With PET-MAD-S 1.6 (machine-learned potential), we obtain for YGaTe2 (space group Amm2, #38) (remark: without LO-TO splitting) a highest Γ-point phonon frequency of 191 1/cm.

Calculations on Ga2SbS4 (space group I4/m, #87) with GAM (remark: without LO-TO splitting) yield a highest Γ-point phonon frequency of 369 1/cm.